crystal, space group, case, functional, remark, overall reaction energy per atom removed [eV]
β-ZrF4(100) with one added ZrF4 unit, -, "reaction Zr* + 4 F* + 2 Htfac(g) → ZrF2(tfac)2(g) + 2 HF(g) (tfac = trifluoroacetylacetonate) at the added Zr atom (originally bonded to 6 F), 1.54 nm² cell", rev-vdW-DF2//r²SCAN+rVV10, r2SCAN+rVV10 missed its lab check on which materials etch, 1.13
GaF₃(01-12) + 1 GaF₃ unit, -, "reaction Ga* + 3 F* + 3 Si(CH3)3(OCH3)(g) → Ga(OCH3)3(g) + 3 SiF(CH3)3(g) at the added Ga atom (originally bonded to 6 F), A = 2.01 nm² per surface cell", RPBE//r²SCAN+rVV10, r2SCAN+rVV10 missed its lab check on which materials etch, 0.08
bulk CrF3, R-3c, etch reaction CrF3(s) + 2 Hhfac(g) → CrF(hfac)2(g) + 2 HF(g), HSE06-D3(BJ)//r²SCAN+rVV10, only r2SCAN+rVV10 has a lab check's verdict, 1.87
ZnF₂ surface with (110) orientation, -, "reaction Zn* + 2 F* + en(g) → Zn vacancy + ZnF2(en)(g) (en = ethylenediamine) at a top Zn atom (originally bonded to 5 F), A = 1.65 nm² per surface cell", RPBE//r²SCAN+rVV10, not checked against measurements, 0.76
MnCl₂ surface with (10-14) orientation, -, "reaction Mn* + 2 Cl* + 2 THF(g) → Mn vacancy + MnCl2(THF)2(g) at a top Mn atom (originally bonded to 5 Cl), A = 1.58 nm² per surface cell", ωB97M-V//r²SCAN+rVV10, not checked against measurements, 1.06
bulk CaF2, Fm-3m, etch reaction CaF2(s) + HI(g) → CaFI(g) + HF(g), r²SCAN+rVV10, -, 4.24
bare bixbyite Sc2O3(111), -, "reaction Sc* + 3 CH3OH(g) → Sc vacancy holding 3 H + Sc(OCH3)3(g) at a top Sc atom (originally bonded to 5 O), 1.67 nm² cell", r²SCAN+rVV10, this method missed its lab check on which materials etch, 1.40
SnF₄ surface with (001) orientation, -, "reaction Sn* + 4 F* + C2H6(g) → Sn vacancy + SnF3(C2H5)(g) + HF(g) at a top Sn atom (originally bonded to 6 F), A = 1.65 nm² per surface cell", ωB97M-V//r²SCAN+rVV10, r2SCAN+rVV10 missed its lab check on which materials etch, 4.51